## W$_2$NiAl$_3$ intermetallic [R$\bar{3}$m]
PBEsol results
volume: 13.5 Å³/atom

## monoclinic Cu$_2$GeS$_3$ [Cc]
HISS results
volume: 18.4 Å³/atom

## MgLuCu$_2$ intermetallic [Fm$\bar{3}$m]
r2SCAN results
volume: 17.2 Å³/atom

## CdMgSe$_3$TeZn$_2$ [Cm]
PBEsol results
volume: 26.1 Å³/atom

## Ag2Ga2S3Se [C2]
HSE06 results
volume: 22.6 Å³/atom

## B3 AlP, (110) in-plane biaxial strain of -1%
PBEsol results
volume: 20.2 Å³/atom

## lanthanum manganese cobalt germanide (La$_2$Mn$_3$CoGe$_4$) [C222]
HSEsol results
volume: 19.2 Å³/atom

## NbPt2Zn3 [P4/mmm]
HSE06 results
volume: 14.9 Å³/atom

## HfTaZn [Fmmm]
PBEsol results
volume: 17.3 Å³/atom

## AlAs$_4$B$_3$ [R3m]
r2SCAN results
volume: 15.9 Å³/atom

## B$_4$InN$_5$ [I$\bar{4}$m2]
GFN1-xTB (tight binding) results
volume: 7.9 Å³/atom

## CN$_5$Nb$_6$ [R32]
PBEsol results
volume: 10.7 Å³/atom